First-principles data

GaAl₂Li₃O₆ (space group #12) was studied in DFT-PBEsol, where its polycrystalline longitudinal elastic wave velocity v_l equals 8.274 km s⁻¹, its isotropic aggregate V_S equals 4.940 km s⁻¹ and its Debye temperature (elastic) equals 803.1 K.
A two-dimensional structure of Sn₂GeSSe₅ was studied in PBE+D3 (remark: doubtful), where its E_vac − E_VBM equals 6.0 eV.
Within hybrid DFT (HSE06), zincblende cadmium(II) selenide(110) (6.6-Å-thick slab) is found to have a calculated lowest direct band-gap energy E_dir of 2.344 eV. When bulk CdSe (sphalerite, F-43m) is measured, the band gap is 1.7 eV (300 K, direct).
The (110) surface of ZrTaC2 (space group P4/mmm) (4.6 Å film) was studied in DFT-PBE, where its electronic density of states near the Fermi level (within about 0.2 eV) equals 0.314 states/eV per atom.
Within PET-OMat-S+D3(BJ) (machine-learned potential), Si on the As site (next to 4 Ga) in AlGa₅P₃As₃ (space group #1) (1 of 9 replaced) is found to have a substitution energy E_sub of 1.2 eV.
Within DFT-PBE, rubidium ozonide (space group #140) (remark: doubtful) is found to have an electronic density of states near the Fermi level (within about 0.4 eV) of 0.678 states/eV per atom.
N on the O site (next to 4 Mg and 2 Zn) in ZnMgO₂ (space group #123) (1 of 16 replaced) was studied in PW91 (remark: doubtful: the moment doesn't fit the electron count, so bands are partly filled on this k-mesh), where its total magnetic moment per cell equals 0.566 μB and its largest atomic spin magnetic moment equals 0.158 μB.
Ta₂LiNaO₆ (space group #146) was studied in DFT-PBE, where its elastic constant C33 equals 227.0 GPa, its elastic constant C44 equals 65.86 GPa, its Poisson's ratio (Voigt–Reuss–Hill average) equals 0.222, its polycrystalline longitudinal elastic wave velocity v_l equals 5.487 km s⁻¹, its isotropic aggregate V_S equals 3.280 km s⁻¹ and its Debye temperature (elastic) equals 477.8 K.